We ran rev-vdW-DF2 on solid Mo(C10H16Si)(CO)3 (C10H16Si has SMILES Cc1ccc([Si](C)(C)C)cc1) (hypothetical P21/c molecular crystal with 4 formula units in the primitive cell, packing taken from the Cr analog) and found that its average Mo–C bond length is 2.243 Å, its shortest intermolecular O···H distance is 2.44 Å, its shortest intermolecular C···H distance is 2.77 Å, its shortest intermolecular O···C distance is 3.15 Å and its shortest intermolecular Mo···O distance is 4.03 Å. We ran rev-vdW-DF2 on solid Mo(C5H4tBu)2H2 (molecular crystal, sp. gr. P-1, Z(primitive) = 2) and found that its average Mo–C bond length is 2.299 Å, its shortest H···H contact between neighboring molecules is 2.05 Å, its shortest intermolecular C···H distance is 2.79 Å, its shortest C···C contact between neighboring molecules is 3.47 Å and its shortest intermolecular Mo···C distance is 4.25 Å. When solid Mo(C8H11N)(CO)3 (C8H11N has SMILES CN(C)c1ccccc1) (hypothetical P-1 molecular crystal with 4 formula units in the primitive cell, packing taken from the Cr analog) is calculated with rev-vdW-DF2, the average Mo–C bond length is 2.265 Å, the shortest intermolecular O···H distance is 2.30 Å, the shortest intermolecular C···H distance is 2.64 Å, the shortest intermolecular O···C distance is 2.99 Å and the shortest intermolecular Mo···C distance is 4.29 Å.